1. reaction MoO2(acac)2* → MoO2(CH3C(O)CHC(CH2)O)(acac)* + H* on Mo(321) precovered with 5.4 CH3 per nm², 1.67 nm² cell, acac: acetylacetonate: RPBE//rev-vdW-DF2 (remark: a stray imaginary mode, so a lower structure may lie near; the layer rearranges into a higher form than its reference, and a lower one may exist; the search may have missed a lower arrangement of the layer; the clean surface was searched harder than the layer; it binds differently on the clean surface) transition-state destabilisation relative to the clean surface, both energies referenced to the gas (positive = less stable) 3.77 eV
2. Pmn21-HfO2 (polar orthorhombic) as a freestanding (100) slab 8 cation layers thick, Miller indices referred to a 3.4 × 5.1 × 3.8 Å cell, 2 H2O adsorbed per 39 Å² surface cell on each side: r2SCAN+rVV10 (remark: not checked against measurements) average bond length of 3-fold coordinated surface O 2.10 angstrom, average q_Bader of surface O bound to 3 cations -1.32 e, average bond length of surface OH bonded to 1 metal atom 1.97 angstrom, mean QTAIM charge of surface OH with 1 nearest-neighbour cation -0.66 e, ⟨M–OH⟩ bond length for surface OH shared by 2 metal centers 2.17 angstrom, average net charge from Bader analysis of surface OH attached to 2 metal centers -0.69 e
3. reaction Ni(tmeda)* → Ni(CH3N(CH3)CH2CHN(CH3)CH3)* + H* on Ni/Si-terminated NiSi(010) (axes b < a < c), tmeda: tetramethylethylenediamine: r2SCAN+rVV10//rev-vdW-DF2 (remark: this method puts whole depositions too far uphill) surface reaction energy ΔE, each adsorbate in its own cell -0.65 eV
4. ruthenium metal (Ru) (space group P63/mmc), random distribution of Pt on the Ru sublattice, c = 12.0/100 per lattice site: DFT-PBEsol density ρ 13.9 g/cm³, volume dilatation referred to a perfect lattice of as many sites (uncertain by no less than 0.5 percentage points) 1.5 %
5. magnesium- and silicon-codoped wurtzite AlN, with 16.7% and 16.7% of cation sites occupied, respectively, -1% biaxially strained (0001) film, disorder represented by a single Al32Mg8Si8N48 SQS, concerted polarization flip through the flat-layered hexagonal structure: r2SCAN+rVV10 anion switching displacement relative to the cations (mean) 1.211 angstrom, path-averaged dynamical charge of the anion -2.96 e
6. amorphous In-Zn-O with In:Zn = 2:1, O atom (bonded to 3 In and 1 Zn; 2.84 Å from the defect) at two interstitial H from a split H2 (charge 0; as one H on metal and a hydroxyl; the metals nearest to either H are Zn at 1.6 Å, Zn at 1.7 Å, In at 2.6 Å, Zn at 2.6 Å and In at 2.6 Å): LAK on r2SCAN geometries (remark: such values missed their lab check; a learned potential made the glass) ¹⁷O quadrupole coupling constant (C_Q) -3.16 MHz
7. amorphous oxide with a metal composition of In:Ga:Zn = 10:1:1, In atom (with a share of the trapped electrons; neighbours O at 2.04, 2.17, 2.27, 2.39 and 2.56 Å; nearest metal Ga at 2.90 Å; 1.94 Å from the defect) at an O vacancy (charge 0; the missing O was bonded to 3 In and 1 Ga; nearest metals Ga at 1.7 Å, In at 1.9 Å, In at 2.4 Å, In at 2.9 Å and In at 3.5 Å): LAK on r2SCAN geometries (remark: such values missed their lab check, which had only other elements; a learned potential made the glass) ¹¹⁵In quadrupolar coupling constant C_Q -290 MHz, quadrupolar asymmetry parameter ηQ 0.38
8. O-substituted wurtzite AlN (anion-site fraction 6.25%) with compensating cation vacancies (cation-site fraction 2.08%), (0001) film at +3% biaxial strain, Al47N45O3 cell, lowest unconstrained path found for polarization reversal in 48 formula units: r2SCAN+rVV10 transition-state cell volume normalised by the number of cation sites 21.71 Å^3, c/a at the transition state 1.534, theoretical band gap Eg (at the transition state) 3.84 eV
9. second transition state in the aqueous oxidation of the Si-H bond of SiH3-H by H2O2 with F⁻, 3 further explicit waters, etchant at 1 mol/L, its parts already together, multistep oxidation; at this point: H-O forms, Si-H breaks, O-O breaks and H transfer: B3LYP-D4/C-PCM Si-H bond distance (bond to the leaving group) 1.607 angstrom, unsigned wavenumber of the imaginary mode 710 cm^-1
10. O diffusion along the Σ5(310)[001] symmetric tilt GB in bcc W: DFT-r2SCAN (remark: this method missed its lab check) energy of the segregated solute minus that at its most stable site in bulk W -2.74 eV
11. amorphous SiO2 with 1.4 free OH per nm², etch step (*O)3Si(OH) + H2O(g) → (*O)2Si(OH)2 + *OH (H2O breaking the Si-O back bond), at the Si that starts bonded to O at 1.62, O at 1.63, O at 1.65 and O at 1.66 Å, whose 1.66 Å bond breaks, 1.45 nm² cell: RPBE//r2SCAN+rVV10 (remark: r2SCAN+rVV10 missed its lab check on barriers; one patch of a glass that a learned potential made; one site of one small amorphous model; the surface is metastable, as it has a lower form) ΔE‡ relative to the adsorbed reactants 0.56 eV, energy of the transition state with respect to the infinitely separated reactants 0.48 eV, reverse barrier 1.45 eV
12. subsurface interstitial Cl under the Si-terminated hexagonal MoSi2(10-11) surface, Cl in its lowest-energy position at 2.15–4.3 Å depth, 1.4 atoms nm⁻²: rev-vdW-DF2 (remark: this method missed its lab check on pure metals; metastable, as a structure with a displaced host atom lies over 1 eV lower) ΔE_abs(Cl) vs. HCl(g) − ½ H2(g) (< 0 exothermic) 7.49 eV, energy relative to adsorbed Cl 8.79 eV
13. α-gallium(III) nitride, (Mn_Ga + Ca_Ga) complex, M_tot = 3 μ_B at q = 0, M_tot = 4 μ_B at q = -1: DD-r2SCAN total mass-weighted distortion ΔQ (0/-1) 1.25 amu^½ Å, largest shift in atomic position between the relaxed 0 and -1 charge states 0.15 angstrom
14. CNH* → CN* + H* on the Al-terminated Ni2Al3(10-11) surface: optB88-vdW//rev-vdW-DF2 (remark: not checked against measurements) surface reaction energy ΔE, each adsorbate in its own cell -0.30 eV
15. (111) face of bare rhodium, ordered monolayer of the phosphonic acid C11H26NO3P (R-PO(OH)2 → RPO3H* + ½ H2, R = 11-aminoundecyl), 4.6 molecules per square nanometre, with 2 in the computational cell: BEEF-vdW on rev-vdW-DF2 geometries (remark: not checked against measurements) ΔE_rxn per molecule (vs uncoated surface + gas, negative if favourable) -1.78 eV, surface work function prior to functionalisation 5.36 eV
16. metal-ferroelectric-metal stack of (001)-oriented Pca2_1 HfO2 and Co-terminated CoSi2(001) at zero bias, 8 cation planes thick, fluorite-type CoSi2 strained to fit the film, abrupt single-domain model, polarization counted from cubic fluorite, polarized from bottom to top, with one O moved from the film's outermost layer into the electrode at the top interface, one per 52 Å², neutral cell, planes counted from the interface that the polarization points away from: r2SCAN+rVV10 (remark: not checked against measurements; the electrode is strained by up to 5.6%) ΔE_band relative to EF at cation plane no. 1 (defective − defect-free) -0.05 eV, ΔE_band relative to EF at cation plane no. 2 (defective − defect-free) -0.08 eV, ΔE_band relative to EF at cation plane no. 3 (defective − defect-free) -0.12 eV, ΔE_band relative to EF at cation plane no. 4 (defective − defect-free) -0.14 eV, ΔE_band relative to EF at cation plane no. 5 (defective − defect-free) -0.16 eV, ΔE_band relative to EF at cation plane no. 6 (defective − defect-free) -0.16 eV
17. on Ir(100), the step Ir(cyclo-C(CH2)CHCHCHCH)(a) → Ir(a) + cyclo-C(CH2)CHCHCHCH(a): r2SCAN+rVV10//rev-vdW-DF2 (remark: this method puts whole depositions too far uphill; an adsorbate's ring lies on the surface, and has nearly left its metal) surface reaction energy ΔE, each adsorbate in its own cell 0.04 eV
18. amorphous oxide with a metal composition of In:Ga:Zn = 5:1:6, In atom (neighbours O at 2.08, 2.13, 2.17 and 2.27 Å; H at 2.00 Å; nearest metal Zn at 3.01 Å; 2.0 Å from the defect) at an O vacancy holding one H (charge 0; as H on metal; the missing O was bonded to 2 In and 2 Zn; nearest metals In at 1.7 Å, In at 2.1 Å, Zn at 2.5 Å, Zn at 2.7 Å and Zn at 2.9 Å): DFT-r2SCAN (remark: not checked against measurements; a learned potential made the glass; it may ionize in a larger cell; this method's Ga and In couplings were 30 to 70% too small in two measured radicals; the isotropic part lacks core polarization; this form is never the stable one in HSE06) isotropic hyperfine constant A_iso of ¹¹⁵In 389 MHz, ¹¹⁵In hyperfine interaction along the principal axis of weakest coupling 363 MHz, middle eigenvalue of the In-115 hyperfine matrix (ordered by magnitude) 364 MHz, largest-magnitude principal value of the ¹¹⁵In hyperfine tensor 441 MHz
19. the reactant complex of the gas-phase insertion ScCp2Cl + SiF2 → Sc(SiClF2)Cp2, singlet: ωB97X-D3(BJ) ΔS with respect to the free reactants at 298 K and 1 bar -186.3 J/(mol K), scandium–fluorine interatomic distance for the additional bond joining the reactants 2.17 angstrom, Mayer bond order (MBO) of the additional Sc–F bond linking the reactants 0.28, Hirshfeld charge of the first reactant fragment 0.13 e
20. beta-Ga2O3 (space group C2/m), Be on Ga's site next to interstitial H, charge 0, on the Ga site with 4 O at 1.84 to 1.87 Å, atom: O with 1 Be at 1.69 Å and 3 Ga at 2.04 to 2.08 Å, 1.7 Å from the defect: PBEsol ΔSCF on r2SCAN geometries (remark: such values missed their lab check) O 1s XPS chemical shift vs. the equivalent site in the defect-free crystal -0.49 eV, O 1s core-level binding energy shift relative to the average over O sites in the perfect crystal -0.38 eV
21. Ga dangling bond with three N back-bonds plus an added Br atom near the interface between SiO2 and the polar faces of GaN, 0.7 Å into the GaN from its (0001) gallium-face interface with SiO2 (interface 1): TASK (remark: one site in one model; a lower structure may be missing; the passivant doesn't stay bonded at the defect; the defect moves or rebonds away from this site; the same calculation in HSE06 missed its lab check) 0/-1 CTL relative to the GaN VBM 3.01 eV
22. clean InAs(110) surface, reaction Ga(C2H5)3(g) → Ga(C2H5)2* + C2H5* (dissociative adsorption; Ga(C2H5)2 goes to the As atom and C2H5 to the In atom) at two bonded surface atoms (bare In and bare As), surface supercell of 1.57 nm²: ωB97M-V//r2SCAN+rVV10 (remark: r2SCAN+rVV10 missed its lab check on barriers; a higher saddle may lie on the way; a lower path may exist) forward reaction barrier from the adsorbed state 0.48 eV, ETS − E(separated reactants) -0.88 eV, reverse barrier 0.60 eV, overall energy barrier (largest rise from any state to a later one) 0.48 eV
23. m-zirconium oxide, (O_i + Nb_Zr) complex, charge -2, spin 1/2, about C1 symmetry, nucleus: O with 2 Zr at 2.05 to 2.08 Å and 1 Nb at 2.14 Å, 2.14 Å from the atom with the most spin: PBEsol on HSE06 geometries ¹⁷O A_iso 1.04 MHz, anisotropic ¹⁷O hyperfine coupling constant b (A∥ = a + 2b) -2.14 MHz, nuclear quadrupole coupling constant of ¹⁷O 2.26 MHz, spin-up minus spin-down electron count in the atom's Voronoi cell 0.017 electrons
24. H interstitial near the m-ZrO2(001)/a-SiO2 interface, within amorphous SiO2, 0.7 Å off interface 1, attached to 1 O in charge state q = +1, to 1 Si in charge state q = -1: DFT-HSE06 (remark: one site in one model; one charge is only metastable; its depth differs with its charge; this method missed its lab check) ε(+1/0) − E_VBM (monoclinic ZrO2) 6.39 eV, (+1/0) charge-state transition energy measured downward from the bottom of the monoclinic ZrO2 conduction band -1.18 eV, defect level (+1/0) above EV of a-SiO2 6.93 eV, EC − Et (+1/0, a-SiO2) 0.54 eV